Calculated properties

Crystal & Symmetry & Case & Method & Remark & Result \\
\hline
α-cristobalite SiO₂(101) surface with 4.9 single silanol groups per nm² & - & C atom (in C7H9Ru; bonded to 3 H and C) of the adsorbed product of the step O-H* + Ru(EtCp)(dmpd) → O-Ru(EtCp)* + Hdmpd (dmpd = 2,4-dimethylpentadienyl), θ = 0.61 nm⁻² & r2SCAN ΔSCF on r2SCAN+rVV10 geometries & not checked against measurements; the product may have lower forms & core-level C 1s binding-energy shift (relative to C bonded to 3 H and C in gaseous Ru(EtCp)(dmpd), 1.52 Å from its heavy neighbour) -0.08 eV; initial-state part of the C 1s shift (relative to C bonded to 3 H and C in gaseous Ru(EtCp)(dmpd), 1.52 Å from its heavy neighbour) 0.46 eV; final-state (screening) part of the C 1s shift (relative to C bonded to 3 H and C in gaseous Ru(EtCp)(dmpd), 1.52 Å from its heavy neighbour) -0.54 eV \\
Si(100)-(2×1), with one Cl on each dimer atom & - & C atom (in C3H6O; bonded to 3 H and C; one of 2 alike) of reacted acetone (inserted into a surface Si-Si bond), coverage 0.85 per nm² & HSE06 ΔSCF on r2SCAN+rVV10 geometries & not checked against measurements; other products may be lower & core-level C 1s binding-energy shift (relative to C bonded to 3 H and C in gaseous acetone) -1.39 eV \\
pristine C54 TiSi₂(001) & - & C atom (bonded to 2 H and C, and to Si and Ti of the surface; one of 2 alike) of intact adsorbed C2H4, θ = 0.64 nm⁻² & r2SCAN ΔSCF on r2SCAN+rVV10 geometries & not checked against measurements; the thin slab distorts; the surface is metastable, as it has a lower form & vacuum-referenced C 1s binding-energy shift (work function of the adsorbate-free surface added) vs. gas-phase C₂H₄ (C bonded to 2 H and C) -2.63 eV; initial-state C 1s CLS vs C bonded to 2 H and C in C₂H₄(g), with the adsorbate-free surface work function Φ added 0.58 eV; core-hole relaxation part of the work-function-corrected ΔEB(C 1s) w.r.t. C attached to 2 H and C in gas-phase C₂H₄ (adsorbate-free surface's φ added) -3.21 eV \\
Ru(0001), with a quarter layer of O in hcp hollows (2×2) & - & C atom (bonded to 3 H and C; one of 3 alike) of intact adsorbed tBuOH, coverage 0.99 per nm² & r2SCAN ΔSCF on r2SCAN+rVV10 geometries & not checked against measurements; the hole is probably overscreened in this small cell & core-level C 1s binding-energy shift (relative to C bonded to 3 H and C in gaseous tBuOH, after adding the adsorbate-free surface's work function) -0.51 eV; final-state (screening) part of the C 1s shift (relative to C bonded to 3 H and C in gaseous tBuOH, after adding the adsorbate-free surface's work function) -1.57 eV \\
hydroxylated monoclinic HfO₂(-111) surface (2.3 terminal OH/nm², 2.3 bridging OH/nm²) & - & C atom (bonded to 2 H and 2 C) of intact adsorbed Si(nPr)(OMe)3, θ = 0.76 nm⁻² & PBEsol ΔSCF on r2SCAN+rVV10 geometries & not checked against measurements & core-level C 1s binding-energy shift (relative to C bonded to 2 H and 2 C in gaseous Si(nPr)(OMe)3) -1.28 eV \\
adsorbate-free Ir(111) & - & C atom (in C3H9Si; bonded to 3 H and Si; one of 3 alike) of the adsorbed product of the step SiHMe3 → SiMe3* + H*, θ = 0.98 nm⁻² & r2SCAN ΔSCF on r2SCAN+rVV10 geometries & not checked against measurements; the product may have lower forms & core-level C 1s binding-energy shift (relative to C bonded to 3 H and Si in gaseous SiHMe3, after adding the adsorbate-free surface's work function) -1.50 eV; initial-state part of the C 1s shift (relative to C bonded to 3 H and Si in gaseous SiHMe3, after adding the adsorbate-free surface's work function) 0.63 eV; final-state (screening) part of the C 1s shift (relative to C bonded to 3 H and Si in gaseous SiHMe3, after adding the adsorbate-free surface's work function) -2.13 eV \\
InGaZnO₄ (amorphous, 6.9 surface OH per nm²) & - & C atom (in C2H6GaO; bonded to 3 H and C) of the adsorbed product of the step O-GaEt2* + H2O → O-GaEt(OH)* + C2H6 (earlier: GaEt3 binds at O-H and loses Et as C2H6), θ = 0.86 nm⁻² & HSE06 ΔSCF on r2SCAN+rVV10 geometries & not checked against measurements; one small patch, and a learned potential made the glass; the surface is metastable, as it has a lower form; the product may have lower forms & C 1s core-level shift (CLS) referenced to the C atom with 3 H and one C as neighbors in an isolated GaEt3 molecule -0.18 eV \\
clean (0001) face of Al₂O₃ in the alpha phase & - & C atom (bonded to N and 2 C; C-N 1.35 Å, C-C 1.40 to 1.41 Å) of intact adsorbed benzotriazole, θ = 0.73 nm⁻² & r2SCAN ΔSCF on r2SCAN+rVV10 geometries & not checked against measurements & core-level C 1s binding-energy shift (relative to C bonded to N and 2 C in gaseous benzotriazole, 1.36, 1.39 and 1.41 Å from its heavy neighbours) -0.49 eV; initial-state part of the C 1s shift (relative to C bonded to N and 2 C in gaseous benzotriazole, 1.36, 1.39 and 1.41 Å from its heavy neighbours) 0.33 eV; final-state (screening) part of the C 1s shift (relative to C bonded to N and 2 C in gaseous benzotriazole, 1.36, 1.39 and 1.41 Å from its heavy neighbours) -0.82 eV \\
Mo(110), with half a layer of O in threefold hollows (2×1) & - & C atom (in C6H6, which has no bond to the surface; bonded to H and 2 C; one of 6 alike) of reacted (benzene)(1,3-cyclohexadiene)ruthenium (split into C6H8Ru (on Mo and O) and C6H6 (with no bond to the surface)), coverage 0.89 per nm² & RPBE ΔSCF on r2SCAN+rVV10 geometries & not checked against measurements; other products may be lower; a charge-transfer final state, so the main line may lie higher & core-level C 1s binding-energy shift (relative to C bonded to H, 2 C and Ru in gaseous Ru(C6H6)(chd), 1.41, 1.42 and 2.21 Å from its heavy neighbours, after adding the adsorbate-free surface's work function) -1.20 eV \\
bare β-Si3N4(0001) & - & C atom (bonded to H, N and C, and to N of the surface; one of 2 alike) of intact adsorbed pyridine, coverage 0.67 per nm² & HSE06 ΔSCF on r2SCAN+rVV10 geometries & not checked against measurements; the surface is metastable, as it has a lower form & core-level C 1s binding-energy shift (relative to C bonded to H, N and C in gaseous pyridine) 0.37 eV \\
adsorbate-free Cu(111) & - & C atom (bonded to H and 2 N; C-N 1.32 to 1.34 Å) of intact adsorbed 1,2,4-triazole, θ = 1.14 nm⁻² & RPBE ΔSCF on r2SCAN+rVV10 geometries & not checked against measurements; a charge-transfer final state, so the main line may lie higher & core-level C 1s binding-energy shift (relative to C bonded to H and 2 N in gaseous triazole, 1.32 and 1.34 Å from its heavy neighbours, after adding the adsorbate-free surface's work function) -1.55 eV \\
hydroxyl-covered monoclinic ZrO₂(-111) with a bridging OH density of 4.5 × 10¹⁴ cm⁻² & - & C atom (in C12H33HfN4; bonded to 3 H and C; one of 4 alike) of reacted Hf(NEtMe)4 (turned into C12H33HfN4 (with H from the slab, on O and Zr)), θ = 0.75 nm⁻² & PBEsol ΔSCF on r2SCAN+rVV10 geometries & not checked against measurements; other products may be lower & C 1s XPS chemical shift with respect to C bonded to 3 H and one C in gaseous tetrakis(ethylmethylamido)hafnium -0.86 eV \\
SiO2 on the polar faces of 4H-SiC (model 4) & - & C atom (bonded to 3 Si at 1.80 Å; 0.0 Å from the defect's centre; 0.8 Å into the 4H-SiC from the interface at the C face (000-1) of 4H-SiC) at a C dangling bond (backed by three Si) (charge -1; 0.8 Å into the 4H-SiC from the interface at the C face (000-1) of 4H-SiC) in a stack & PBEsol ΔSCF on HSE06 geometries & atoms' shifts narrowly missed their lab check; one small model of the interface & ΔBE(C 1s) vs. the interior average of defect-free 4H-SiC -1.72 eV; initial-state contribution to the C 1s core-level shift relative to the mean line position inside defect-free 4H-SiC -1.63 eV; final-state shift ΔE_final(C 1s) vs. the mean line inside defect-free 4H-SiC -0.09 eV \\
bare RuAl(110) & - & C atom (bonded to 3 H and Al, and to Ru of the surface; one of 2 alike) of intact adsorbed AlMe3, coverage 1.00 per nm² & PBEsol ΔSCF on r2SCAN+rVV10 geometries & not checked against measurements & ΔBE(C 1s) vs. C bonded to 3 H and Al in AlMe3(g) (adsorbate-free surface work function added) -0.86 eV \\
HfZrO4 & Pc & Al on Hf's site next to C on O's site, polar orthorhombic phase, Hf and Zr in alternate (001) planes, charge +3, on the O site with 2 Hf at 2.04 to 2.13 Å and 1 Zr at 2.17 Å, atom: C with 2 O at 1.29 to 1.31 Å and 1 Al at 1.96 Å, part of the defect & r2SCAN ΔSCF & such values missed their lab check & C 1s core-level binding energy shift relative to substitutional C on the O site in charge state -2 8.56 eV; initial-state contribution to the C 1s core-level shift relative to substitutional C on the O site in charge state -2 7.25 eV; final-state component of the C 1s CLS (vs. C_O with q = -2) 1.31 eV \\
pristine NiSi(010) in the Pnma setting with b as the smallest lattice parameter & - & C atom (in C5CrO5; bonded to O and Cr, and to Ni of the surface) of reacted Cr(CO)6 (split into C5CrO5 (on Ni and Si) and CO (on Ni)), θ = 0.89 nm⁻² & PBEsol ΔSCF on r2SCAN+rVV10 geometries & not checked against measurements; the thin slab distorts; the surface is metastable, as it has a lower form; other products may be lower & binding-energy shift ΔEb of the C 1s photoemission peak after adding the work function of the surface without adsorbates, taking C attached to O and Cr in gas-phase Cr(CO)₆ as zero -2.86 eV \\
hydroxylated wurtzite ZnO(0001), with 5.6 bridging OH per nm² & - & C atom (bonded to 3 H and C) of intact adsorbed EtOH, coverage 0.92 per nm² & PBEsol ΔSCF on r2SCAN+rVV10 geometries & not checked against measurements; the slab has an unscreened polarization field; at best metastable, as a reacted form is lower; a bond of the surface opens & core-level C 1s binding-energy shift (relative to C bonded to 3 H and C in gaseous EtOH) -2.14 eV \\
adsorbate-free W(110) & - & C atom (bonded to H and 2 C, and to W of the surface; C-C 1.43 to 1.46 Å, C-surface W 2.52 Å; one of 3 alike) of intact adsorbed benzene, θ = 0.88 nm⁻² & r2SCAN ΔSCF on r2SCAN+rVV10 geometries & not checked against measurements & core-level C 1s binding-energy shift (relative to C bonded to H and 2 C in gaseous C6H6, after adding the adsorbate-free surface's work function) -0.88 eV; initial-state part of the C 1s shift (relative to C bonded to H and 2 C in gaseous C6H6, after adding the adsorbate-free surface's work function) 2.06 eV; final-state (screening) part of the C 1s shift (relative to C bonded to H and 2 C in gaseous C6H6, after adding the adsorbate-free surface's work function) -2.94 eV \\
4H-silicon carbide & - & substitutional tantalum on the silicon site, 4H polytype, charge +1, on the Si site with 4 C at 1.88 to 1.89 Å, atom: C with 3 Si at 1.88 to 1.89 Å and 1 Ta at 2.02 Å, 2.0 Å from the defect & r2SCAN ΔSCF & such values missed their lab check & ΔEB(C 1s) relative to the same site in the perfect lattice 0.30 eV; C 1s core-level binding energy shift relative to the average over C sites in the perfect crystal 0.27 eV; initial-state contribution to the C 1s core-level shift relative to the same site in the perfect crystal 0.45 eV; final-state contribution to the C 1s core-level shift relative to the same site in the perfect crystal -0.15 eV \\